| compound | space group | theory | result |
|---|---|---|---|
| barium lanthanum bismuth sulfide Ba3LaBiS6 | R-3c | r²SCAN+SOC | valence spin splitting 0.00 meV; valence spin splitting coefficient α 0.00 eV Å; conduction spin splitting 0.00 meV; conduction spin splitting coefficient α 0.00 eV Å |
| calcium manganese oxide CaMn4O8 | R-3m | r²SCAN+U | density 3.87 g/cm³ |
| Ac2Rh2I | P-6m2 | r²SCAN+rVV10 | colour CIELAB (L*) 75; colour CIELAB (a*) 2; colour CIELAB (b*) 3; colour CIELAB (C*) 3 |
| rubidium sodium rhenium oxide Rb2Na3ReO6 | C2/m | r2SCAN | distance to the next valence band 0.01 eV |
| BaCo2Ga3Al6 intermetallic | P6/mmm | r2SCAN | unscreened plasma energy of free electrons 3.34 eV; least unscreened plasma energy over polarisations 2.81 eV; lowest plasmon 13.43 eV; plasmonic quality −ε1/ε2 at 633 nm 0.02; sunlight absorbed by an opaque piece 44 %; daylight through a 10 nm film 19 % |
| lanthanum bismuth antimonide La3Bi2Sb | Immm | r²SCAN+rVV10 | band centre from the Fermi level (filled shells, Bi 6p) -1.63 eV; electrons per atom (filled shells, Sb 5s) 1.5; band centre from the Fermi level (filled shells, Sb 5s) -8.57 eV; electrons per atom (filled shells, Sb 5p) 3.8; band centre from the Fermi level (filled shells, Sb 5p) -1.76 eV |
| sodium plutonium chloride NaPuCl5 | C2/c | r²SCAN+U | electrons per atom (filled shells, Pu 6d) 2.2; electrons per atom (filled shells, Pu 5f) 4.8; band centre from the valence band top (filled shells, Pu 5f) -1.74 eV; electrons per atom (filled shells, Cl 3p) 5.4; band centre from the valence band top (filled shells, Cl 3p) -1.49 eV |
| AgGa2Al5 intermetallic | I4/mmm | r2SCAN | nearest neighbours (Ag–Al) 2.84 Å; nearest neighbours (Al–Al) 2.84 Å; nearest neighbours (Ga–Al) 2.84 Å |